## a-InGaZnO₄ at a low density of 4.75 g/cm³, O atom (bonded to 2 Ga and 1 Zn; 2.88 Å from the defect) at an O vacancy holding one H (charge +1; as H on metal; the missing O was bonded to 2 In and 1 Ga; nearest metals Ga at 1.9 Å, In at 2.4 Å, In at 2.9 Å, Zn at 3.3 Å and Zn at 4.0 Å)
r²SCAN results
remark: such values missed their lab check; a learned potential made the glass
electric quadrupole coupling constant C_Q of the O-17 nucleus: 4.60 MHz
quadrupolar asymmetry parameter η_Q: 0.75